Calculated properties

We ran DFT (LDA) on CaGa₂S₂Te₂ (C2) and found that its effective mass of electrons is 0.39 m₀.